Task: estimate the r²SCAN+U+rVV10 result for Bi2FeO5 [#88].
Answer: net magnetic moment 0.00 μB per atom

Task: estimate the r2SCAN meta-GGA result for Fe2AlIrO6 [#58].
Answer: net magnetic moment 0.00 μB per atom

Task: estimate the r2SCAN meta-GGA result for PtTiS2 [#156].
Answer: net magnetic moment 0.00 μB per atom